formula & system & functional & remark & result \\
\hline
monolayer H-WTe2 on a polar monolayer of α-In2Se3 & 2×2 on √3×√3 cells, rotated by 30°, the polar layer strained to fit, the polar layer's dipole towards H-WTe2, which lies on its fourfold side & rev-vdW-DF2 & not checked against measurements & E_VBM − E_vac (top side) -4.915 eV; E_C − E_vac,top -4.343 eV \\
a 4-layer stack of WS2 in AbA BaB AbA BaB stacking & sites lettered from the bottom, anions in capitals & rev-vdW-DF2 & not checked against measurements & E_VBM − E_vac (top side) -5.396 eV; E_C − E_vac,top -4.293 eV \\
parallel-stacked bilayer InSe in the AbbA BccB configuration & at +2% biaxial strain, sites lettered from the bottom, anions in capitals & r²SCAN+rVV10 & not checked against measurements & vacuum-aligned VBM (upper-side vacuum as zero, at 0.15 of the Γ-to-K path) -5.831 eV; contribution of layer 1 from the bottom to the valence band maximum 51 %; contribution of layer 2 from the bottom to the valence band maximum 49 %; E_C(Γ) − E_vac,top -4.662 eV; share of the CBM partial charge density in layer 1 from the bottom 47 %; share of the CBM partial charge density in layer 2 from the bottom 53 % \\
SnS-structured monolayer GeS & at +1% biaxial strain, relaxed from a polar start & PBEsol with spin-orbit coupling & not checked against measurements & valence band maximum relative to the vacuum above (at 0.75 of the way from Γ to X) -4.759 eV; conduction band minimum at 0.80 of the way along Γ–Y relative to the top vacuum level -3.382 eV \\
an antiparallel bilayer of HfS2 on H-MoTe2 in AbA BaC stacking & sites lettered from the bottom, anions in capitals, strained to a common lattice & HSE06 on r²SCAN+rVV10 geometries & not checked against measurements & absolute K-point VBM position (referenced to the vacuum above) -5.298 eV; contribution of layer 1 from the bottom to the valence band maximum 100 %; contribution of layer 2 from the bottom to the valence band maximum 0.00 %; CBM energy at the M point referenced to the top-surface vacuum level -5.007 eV; share of the CBM partial charge density in layer 1 from the bottom 1 %; share of the CBM partial charge density in layer 2 from the bottom 99 % \\
a bilayer of MoSSe (S-Mo-Se from the bottom) on MoSSe (Se-Mo-S from the bottom) in AbA CbC stacking & sites lettered from the bottom, anions in capitals & optB86b-vdW & not checked against measurements & E_VBM − E_vac (top side) -4.830 eV; E_C − E_vac,top -3.861 eV \\
single layer of SnS-type SnS & at -2% strain along the zigzag axis with the other axis held, relaxed from a polar start & PBEsol & not checked against measurements & E_VBM − E_vac (top side) -4.389 eV; E_C − E_vac,top -3.234 eV \\
parallel-stacked bilayer H-MoTe₂ (AbA BcB) & at +4% biaxial strain, sites lettered from the bottom, anions in capitals & LDA & not checked against measurements & E_VBM − E_vac (top side) -4.760 eV; E_C − E_vac,top -4.491 eV \\